Computed values

compound & system & functional & remark & binding energy Eb of the carbon 1s level with respect to the Fermi energy after calibration to one experimental line [eV] \\
\hline
Ru(0001) surface with a 1/4 ML p(2×2) oxygen adlayer in hcp hollow sites & C atom (bonded to H and 2 C, and to Ru of the surface) of intact adsorbed Pt(MeCp)Me3, areal coverage of 0.99 per square nanometer & PBEsol ΔSCF on r2SCAN+rVV10 geometries & its lab check passed, but had no case like this; partly dissociated, with a bond stretched by over 18% & 283.49 \\